DFT results

[CHGNet 0.3.0+D3(BJ) (machine-learned potential)] CdZn5O6 in Cm, #8, -4.5% (010) biaxial strain: energy difference ΔE with respect to the unstrained lattice = 19.33 meV atom⁻¹, mean biaxial stress (tension positive) = -4.894 GPa
[vdW-DF-C09] SiGeC2 in P-6m2, -2.25% biaxial strain in the (10-10) plane: energy difference ΔE with respect to the unstrained lattice = 11.00 meV atom⁻¹, mean biaxial stress (tension positive) = -5.521 GPa
[PBE+D3(BJ)] TiPBr in P3m1, #156, -0.5% (0001) biaxial strain: energy difference ΔE with respect to the unstrained lattice = 0.565 meV atom⁻¹, mean biaxial stress (tension positive) = -0.678 GPa
[PBE+D3] monoclinic Ag2CO3, [100]–[010] shear strain: +2.4%: energy difference ΔE with respect to the unstrained lattice = 0.183 meV atom⁻¹, τ = 0.182 GPa
[PET-OMat-S+D3(BJ) (machine-learned potential)] WMoS4 in R3m, +1% biaxial strain in the (0001) plane: energy difference ΔE with respect to the unstrained lattice = 2.943 meV atom⁻¹, mean biaxial stress (tension positive) = 2.615 GPa
[DFT (LDA)] ordered VS0.5Se1.5 in P3m1, #156, -1% (0001) biaxial strain (remark: doubtful): energy difference ΔE with respect to the unstrained lattice = 2.875 meV atom⁻¹, mean biaxial stress (tension positive) = -1.987 GPa
[CHGNet 0.3.0 (machine-learned potential)] WTiO4 in Cmmm, #65, +3% (010) biaxial strain (remark: doubtful: it relaxed to a cell whose proportions differ from the given one's by over 8%): energy difference ΔE with respect to the unstrained lattice = 18.57 meV atom⁻¹, mean biaxial stress (tension positive) = 9.176 GPa
[MACE-MPA-0 (machine-learned potential)] C14 Laves phase TiFe2 in P63/mmc, +1% uniaxial strain along [11-20]: energy difference ΔE with respect to the unstrained lattice = 0.718 meV atom⁻¹, tension-positive uniaxial stress = 1.792 GPa
[PET-OMAD-S (machine-learned potential)] InBi in P4/nmm, #129, +0.5% (001) biaxial strain: energy difference ΔE with respect to the unstrained lattice = 0.216 meV atom⁻¹, mean biaxial stress (tension positive) = 0.247 GPa
[PET-OMAD-S (machine-learned potential)] In2NP in R3m, #160, +2% (0001) biaxial strain: energy difference ΔE with respect to the unstrained lattice = 7.528 meV atom⁻¹, mean biaxial stress (tension positive) = 2.919 GPa
[MACE-MPA-0 (machine-learned potential)] Pd3Ru2PtSi3 in Amm2, #38, (001)-plane biaxial strain: +2%, cell clamped out of plane: energy difference ΔE with respect to the unstrained lattice = 13.61 meV atom⁻¹, mean biaxial stress (tension positive) = 7.338 GPa
[DFT (PBEsol)] Cu3TaTe3Se in R3m, #160, +2.4% (10-10) biaxial strain: energy difference ΔE with respect to the unstrained lattice = 5.049 meV atom⁻¹
[PET-OMat-S (machine-learned potential)] L12 PdCu3 in Pm-3m, #221, +1% (001) biaxial strain: energy difference ΔE with respect to the unstrained lattice = 1.120 meV atom⁻¹, mean biaxial stress (tension positive) = 1.353 GPa
[PET-OMat-S (machine-learned potential)] PdSn4 in Ccce, -1.5% biaxial strain in the (100) plane: energy difference ΔE with respect to the unstrained lattice = 3.356 meV atom⁻¹, mean biaxial stress (tension positive) = -1.417 GPa
[DFT (PBEsol)] ordered Sn0.5Ge0.5 in P3m1, #156, -3.6% [0001] uniaxial strain (remark: doubtful): energy difference ΔE with respect to the unstrained lattice = 11.27 meV atom⁻¹
[DFT (PBE)] Al2PAs in P-4m2, +5.4% shear strain between [100] and [001]: energy difference ΔE with respect to the unstrained lattice = 11.22 meV atom⁻¹, τ = 3.003 GPa
[MACE-MPA-0 (machine-learned potential)] SnGeSi2O8 in P3, +0.8% biaxial strain in the (0001) plane: energy difference ΔE with respect to the unstrained lattice = 0.424 meV atom⁻¹, mean biaxial stress (tension positive) = 0.462 GPa
[DFT (LDA)] TaVSi4 in P2, #3, (001)-plane biaxial strain: +3%, cell clamped out of plane (remark: doubtful): energy difference ΔE with respect to the unstrained lattice = 35.68 meV atom⁻¹
[Stillinger-Weber (force field)] ordered Cd0.75Hg0.25Se0.5Te0.5 in Pmm2, #25, -3% (001) biaxial strain: energy difference ΔE with respect to the unstrained lattice = 11.87 meV atom⁻¹, mean biaxial stress (tension positive) = -2.052 GPa
[DFT (PBEsol)] InGaZnO4 in R3m, #160, -0.5% [11-20] uniaxial strain: energy difference ΔE with respect to the unstrained lattice = 0.120 meV atom⁻¹, tension-positive uniaxial stress = -0.811 GPa
[SevenNet-l3i5 (machine-learned potential)] SrNb2C2 in P2/m, #10, -1% (010) biaxial strain: energy difference ΔE with respect to the unstrained lattice = 2.744 meV atom⁻¹, mean biaxial stress (tension positive) = -2.483 GPa
[DFT (r2SCAN)] ordered Ge0.75Si0.25 in P-3m1, #164, +1.6% [0001] uniaxial strain: energy difference ΔE with respect to the unstrained lattice = 3.042 meV atom⁻¹, tension-positive uniaxial stress = 2.767 GPa
[optB88-vdW] Pb3S2Se in Immm, +1.5% uniaxial strain along [100], other dimensions held: energy difference ΔE with respect to the unstrained lattice = 1.707 meV atom⁻¹, tension-positive uniaxial stress = 1.252 GPa
[MACE-MPA-0 (machine-learned potential)] VZrTiN3 in P3m1, +4.5% shear strain between [11-20] and [0001]: energy difference ΔE with respect to the unstrained lattice = 8.762 meV atom⁻¹, τ = 6.231 GPa
[DFT (PBE)] Cu2PbO2 in C2/c, #15, (001)-plane biaxial strain: -2.25%, cell clamped out of plane: energy difference ΔE with respect to the unstrained lattice = 7.679 meV atom⁻¹, mean biaxial stress (tension positive) = -2.880 GPa
[DFT (r2SCAN)] ordered Al0.75In0.25N in Cm, #8, +1.5% [010] uniaxial strain: energy difference ΔE with respect to the unstrained lattice = 2.179 meV atom⁻¹, tension-positive uniaxial stress = 4.119 GPa
[rigid-ion Morse (force field)] SnSiO4 in Cmmm, -1% biaxial strain in the (010) plane: energy difference ΔE with respect to the unstrained lattice = 4.485 meV atom⁻¹, mean biaxial stress (tension positive) = -7.269 GPa
[DFT (PBEsol)] In3GaO6 in R3, +1.5% biaxial strain in the (0001) plane: energy difference ΔE with respect to the unstrained lattice = 5.301 meV atom⁻¹, mean biaxial stress (tension positive) = 5.087 GPa
[PET-OMat-S (machine-learned potential)] Li2Co3NbO8 in P63mc, +2.4% uniaxial strain along [11-20]: energy difference ΔE with respect to the unstrained lattice = 3.496 meV atom⁻¹, tension-positive uniaxial stress = 4.824 GPa
[SCAN] ordered TiSi0.5Ge0.5 in Pmma, #51, +2% (010) biaxial strain (remark: doubtful): energy difference ΔE with respect to the unstrained lattice = 7.601 meV atom⁻¹
[DFT (PBEsol)] cubic Cs2AgBiBr6, -0.8% (001) biaxial strain: energy difference ΔE with respect to the unstrained lattice = 0.783 meV atom⁻¹, mean biaxial stress (tension positive) = -0.438 GPa
[DFT (PBEsol)] GaAlP2 in R3m, -2.25% biaxial strain in the (11-20) plane, other dimensions held: energy difference ΔE with respect to the unstrained lattice = 13.99 meV atom⁻¹, mean biaxial stress (tension positive) = -5.130 GPa